Computed values

| Formula | Symmetry | Case | Theory | Remark | Result |
|---|---|---|---|---|---|
| wurtzite AlN | P63mc, No. 186 | pair made of Al-site Sc and Al-site Ti, charge 0, spin 1/2, about Cs symmetry, nucleus: N with 2 Al at 1.85 Å, 1 Sc at 2.03 Å and 1 Ti at 2.03 Å, 2.03 Å from the atom with the most spin | r2SCAN on HSE06 geometries | in a test radical the isotropic part was over 25% off the all-electron value | isotropic part of the nitrogen-14 hyperfine tensor -1.96 MHz; axial part b of the ¹⁴N hyperfine interaction (A∥ = a_iso + 2b) 1.56 MHz |
| β-Si3N4 | - | Ag at an interstitial site, charge 0, spin 1/2, about C3h symmetry, nucleus: N with 3 Si at 1.73 to 1.74 Å, 5.23 Å from the atom with the most spin, mean of 3 alike | r2SCAN on HSE06 geometries | in a test radical the isotropic part was over 25% off the all-electron value | isotropic part of the nitrogen-14 hyperfine tensor 1.36 MHz; axial part b of the ¹⁴N hyperfine interaction (A∥ = a_iso + 2b) 0.08 MHz |
| wurtzite GaN | P63mc, No. 186 | Ga-site Ag, charge -1, spin 1/2, about C3v symmetry, nucleus: N with 4 Ga at 1.94 to 1.96 Å, 3.04 Å from the atom with the most spin, mean of 3 alike | PBEsol on HSE06 geometries | - | isotropic part of the nitrogen-14 hyperfine tensor 2.99 MHz; axial part b of the ¹⁴N hyperfine interaction (A∥ = a_iso + 2b) 1.23 MHz; ¹⁴N quadrupole coupling constant e²qQ/h 0.09 MHz; Voronoi atomic spin population ρ 0.023 electrons |
| c-BN | - | B-site Mn, charge +1, spin 1/2, about D2d symmetry, nucleus: N with 3 B at 1.55 to 1.57 Å and 1 Mn at 1.75 Å, 1.75 Å from the atom with the most spin, mean of 4 alike | HSE06 | - | isotropic part of the nitrogen-14 hyperfine tensor -4.67 MHz; axial part b of the ¹⁴N hyperfine interaction (A∥ = a_iso + 2b) -1.73 MHz; Voronoi atomic spin population ρ -0.020 electrons; site-projected net spin of s character (PAW sphere) -0.002 electrons; p-orbital spin population in the atom's PAW sphere -0.022 electrons |